With HISS, we obtain for the indium silver telluride InAg8Te6 (P1) (long dopant–dopant distance) a density of states within about 0.4 eV of the Fermi energy of 0.269 states/eV per atom.
With HSE06, we obtain for a (010) slab of scandium sesquiselenide (Sc2Se3) (Fddd) (film 8.0 angstroms in thickness) a theoretical minimum vertical band gap of 1.783 eV. In the lab, bulk Sc2Se3 (Fddd) shows a band gap of 2.13 eV.
With HSE06, we obtain for ordered PbSnS1.5Se0.5 (P4mm) a theoretical band gap of 0.3 eV.
With r2SCAN, we obtain for the lanthanum nickel iridium germanide La2Ni3IrGe4 (P4mm) a cell length a of 4.250 Å and a c-axis lattice parameter of 9.748 Å.
Calculations on a (110)-cut slab of ordered Rb0.2K0.8F (around 11 Å thick, {321} surface in the parent cubic setting, substitutional Cs on the outermost K sites) with SOGGA yield a CBM depth below vacuum of 0.9 eV.
With r2SCAN+rVV10, we obtain for a Fe atom occupying a Zr lattice site in zirconium triselenide (ZrSe3) (P21/m) (1 out of 8) a cell length a of 5.396 Å, a unit-cell parameter b of 3.760 Å, a c-axis lattice parameter of 9.580 Å, an average nearest-neighbor distance at the 8-coordinate dopant site of 2.791 Å and a lattice volume change on a per-atom basis of 0.106 %.
With r2SCAN+SOC, we obtain for Ca3Y (P4/nmm) a density of states within about 0.2 eV of the Fermi energy of 1.269 states/eV per atom.
Calculations on the strontium indium phosphide SrIn2P2 (R-3m) with r2SCAN+D3(BJ)-ATM yield a theoretical largest energy gap near the Fermi level of 0.725 eV and a theoretical ε(lowest unoccupied) − ε(highest occupied) of 0.725 eV.